DFT results

## Sr4FeMoO8 (C2/m)
r²SCAN+U results
B0: 133 GPa

## LiFeGeO4 (Imma)
r²SCAN+U results
B0: 141 GPa

## Ba2MgIn3 (Cm)
r2SCAN results
B0: 32 GPa

## C9H15BN8 (P-1)
r²SCAN+rVV10 results
B0: 13 GPa